First-principles data

| Compound | Space group | Case | Method | Remark | Total spin magnetic moment of the cell [μ_B] | Maximum site-projected spin moment [μ_B] |
|---|---|---|---|---|---|---|
| In3GaTe4 | P3m1 | Cd substituting for In (site 2 of 3), 1 in 12 | PBE+D3(BJ) | doubtful | 0.489 | 0.019 |
| Li2VAlO4 | P2/m | neutral hydrogen interstitial (H_i), simulation box of 32 atoms | PBE | - | 9 | 2.054 |